Computed values

DFT-r2SCAN run on Cs₂KOsO₆ (cesium potassium osmium oxide) (space group P4mm) finished: mass per unit volume = 4.90 g/cm^3, decomposition energy (negative if stable) = 96 meV atom⁻¹, atomization energy per atom = 4.12 eV/atom
the Hubbard-I limit (on PBEsol, with multiplets scaled as the lanthanides' are) run on U₇As₂N₁₀ (space group P3̄m1) finished: f-ion valence in the Hubbard-I approximation = 4, energy to transfer an electron from the valence band to the f shell (Hubbard-I) = 2.1 eV
DFT-PBE run on NbMnSb (niobium manganese antimonide) (space group F4̄3m) finished: net magnetic moment μ = 0.33 Bohr magnetons per atom
DFT-r2SCAN run on ThVH4 (space group I41/amd) finished: mass per unit volume = 7.82 g/cm^3, decomposition energy (negative if stable) = 191 meV atom⁻¹, atomization energy per atom = 3.60 eV/atom, density of states at the Fermi level = 0.46 per eV per atom
DFT-r2SCAN run on intermetallic CsPd₃Tl₅ (space group P6/mmm) finished: mass per unit volume = 9.17 g/cm^3, atomization energy per atom = 2.82 eV/atom, density of states at the Fermi level = 0.46 per eV per atom
DFT-r2SCAN run on intermetallic Fe₂VAl (space group P4/mmm) finished: net magnetic moment μ = 0.00 Bohr magnetons per atom
DFT-PBE run on RhTiTe (space group F-43m) finished: largest local moment = 0.77 Bohr magnetons, saturation magnetisation μ_0M_s = 0.19 T, absolute value of the spin polarization at E_F = 90 %, lowest energy among non-FM spin configurations, referenced to FM = 62 meV per magnetic atom
r2SCAN+D4 run on (C2H8N)2(Br2)Br2 (space group C2/m) finished: E_form = -0.31 eV/atom